{"formula": "Hf2ZrVMn2Si4", "sg": "Cm", "case": "+0.8% uniaxial strain along [010]", "xc": "HISS+SOC", "electronic DOS in a window of about ±0.2 eV centered on the Fermi energy [states/eV per atom]": 0.325}
{"formula": "Bi4As2S3", "sg": "#164", "xc": "LDA", "enthalpy of formation [eV per atom]": -0.30}
{"formula": "Ti3Ni5Al2", "sg": "P4/mmm", "xc": "PBEsol", "remark": "doubtful", "electronic DOS in a window of about ±0.2 eV centered on the Fermi energy [states/eV per atom]": 1.021}
{"formula": "PtNiZr2", "sg": "#26", "xc": "optB88-vdW", "remark": "doubtful: it includes the strain energy of another functional's geometry", "enthalpy of formation [eV per atom]": -0.81}
{"formula": "α-Pd3Nb", "xc": "mBEEF", "electronic DOS in a window of about ±0.2 eV centered on the Fermi energy [states/eV per atom]": 0.434, "average band velocity magnitude at E_F [10⁵ m/s]": 4.792}
{"formula": "Al3Ni3PtCo", "sg": "#38", "case": "+1% equibiaxial strain in (010)", "xc": "HSE06", "calculated bandgap energy [eV]": 0.00}
{"formula": "C2H6O2S", "sg": "#63", "xc": "HSE06+BSE", "binding energy E_bind of the lowest momentum-direct exciton [eV]": 2.169, "E_opt (first bright exciton) [eV]": 6.525, "real part of the complex refractive index at 589 nm with excitonic effects": 1.627}
{"formula": "CdHgSTe", "sg": "#160", "xc": "revTPSS", "volume [Å³ per atom]": 30.7}